Calculations on Na2LiTaS4 (space group No. 111) (-1% uniaxial strain along [100]) with GGA-PBEsol yield an energy difference ΔE with respect to the unstrained lattice of 0.281 meV per atom and a uniaxial stress (tension positive) of -0.255 GPa.

Calculations on TiSi3C4 (space group No. 38) (+2% biaxial strain in the (001) plane, other dimensions held) with HSE yield a calculated minimum vertical band gap of 2.601 eV.

Calculations on Pt2SnSiS2 (space group No. 4) with PET-MAD-S 1.6 (machine-learned potential) yield a transverse sound velocity v_t of the polycrystalline aggregate of 2.850 km s⁻¹ and a Debye temperature from elastic constants of 359.8 K.

With GGA-PBEsol, we obtain for ZrRu2TaN4 (space group P2/m) a bulk modulus B_0 of 326 GPa.

Calculations on TaWMo2S8 (space group P3m1) with HSE06+D3(BJ) yield a N(E) within ~0.4 eV of E_F of 0.147 states/eV per atom.

Calculations on RhAuSn2 (space group No. 164) with MACE-MPA-0 (machine-learned potential) (remark: without LO-TO splitting) yield a highest optical phonon frequency at Γ of 175 cm⁻¹.

With HSE, we obtain for NbNiCu (space group No. 107) a calculated E_gap of 0.00 eV.

With r²SCAN, we obtain for alpha-TeO2 (space group P41212) (-2% biaxial strain in the (110) plane) an energy difference ΔE with respect to the unstrained lattice of 4.993 meV per atom and an avg. in-plane stress (+ = tension) of -2.875 GPa.

With LDA, we obtain for Na5Al2 (space group No. 166) a N(E) within ~0.2 eV of E_F of 0.468 states/eV per atom.

With HISS, we obtain for SrCaY4Ag4Au2 (space group No. 44) a N(E) within ~0.4 eV of E_F of 0.546 states/eV per atom and an alloy formation enthalpy from the I4mm parent compounds CaY2Ag2Au and SrY2Ag2Au of 3.511 meV per atom.

With r²SCAN, we obtain for Cs2KRbO4Cl2 (space group Cm) (remark: doubtful: the average over energy may be far from the value at the Fermi level itself, and can even change the other way) a N(E) within ~0.4 eV of E_F of 1.051 states/eV per atom.

Calculations on Ag3AuTeSe (space group No. 146) with HSE yield a mean atomic volume of 24.4 Å³/atom.